Computed values

We ran r²SCAN on SrCu2GaAl (space group P4/nmm, #129) and found that its interband ε2 (3 eV) is 4.1 and its interband ε2 (5 eV) is 5.6. When PbTaSe2 (space group P-6m2, #187) is calculated with r²SCAN, the interband ε2 (0.5 eV) is 14, the interband ε2 (0.75 eV) is 14, the interband ε2 (1 eV) is 7.9, the interband ε2 (1.25 eV) is 4.7, the interband ε2 (1.5 eV) is 18 and the interband ε2 (2 eV) is 9.0. When TiTaCrCo (space group F-43m, #216) is calculated with r²SCAN, the interband ε2 (0.5 eV) is 63, the interband ε2 (0.75 eV) is 65, the interband ε2 (1 eV) is 55, the interband ε2 (1.25 eV) is 40, the interband ε2 (1.5 eV) is 33 and the interband ε2 (2 eV) is 29. When MgRuP (space group P-62m, #189) is calculated with r²SCAN, the interband ε2 (3 eV) is 12 and the interband ε2 (5 eV) is 6.2. When La2In3Sn3 (space group Pmmm, #47) is calculated with r²SCAN, the interband ε2 (0.5 eV) is 93, the interband ε2 (0.75 eV) is 57, the interband ε2 (1 eV) is 41, the interband ε2 (1.25 eV) is 33, the interband ε2 (1.5 eV) is 29 and the interband ε2 (2 eV) is 19. We ran r²SCAN on Sr3PtIn3Ge2 (space group P-62m) and found that its interband ε2 (0.5 eV) is 16, its interband ε2 (0.75 eV) is 23, its interband ε2 (1 eV) is 20, its interband ε2 (1.25 eV) is 20, its interband ε2 (1.5 eV) is 30 and its interband ε2 (2 eV) is 26. When Y6Au2Al (space group Immm, #71) is calculated with r²SCAN, the interband ε2 (3 eV) is 8.8 and the interband ε2 (5 eV) is 5.0. We ran r²SCAN on SrMg3Pt2 (space group C2/m, #12) and found that its interband ε2 (0.5 eV) is 90, its interband ε2 (0.75 eV) is 56, its interband ε2 (1 eV) is 38, its interband ε2 (1.25 eV) is 28, its interband ε2 (1.5 eV) is 21 and its interband ε2 (2 eV) is 13. When ScHf3Ge4 (space group Pm, #6) is calculated with r²SCAN, the interband ε2 (0.5 eV) is 32, the interband ε2 (0.75 eV) is 34, the interband ε2 (1 eV) is 31, the interband ε2 (1.25 eV) is 27, the interband ε2 (1.5 eV) is 24 and the interband ε2 (2 eV) is 19. We ran r²SCAN on Mn4GaGeC2 (space group P-6m2, #187) and found that its interband ε2 (3 eV) is 15 and its interband ε2 (5 eV) is 14. When Sc5TiRu6 (space group Cmmm, #65) is calculated with r²SCAN, the interband ε2 (0.5 eV) is 26, the interband ε2 (0.75 eV) is 14, the interband ε2 (1 eV) is 5.3, the interband ε2 (1.25 eV) is 3.0, the interband ε2 (1.5 eV) is 6.1 and the interband ε2 (2 eV) is 13. We ran r²SCAN+U on LaMnO3 (space group Pm-3m) and found that its interband ε2 (0.5 eV) is 2.4, its interband ε2 (0.75 eV) is 2.6, its interband ε2 (1 eV) is 3.1, its interband ε2 (1.25 eV) is 4.1, its interband ε2 (1.5 eV) is 3.9 and its interband ε2 (2 eV) is 3.0.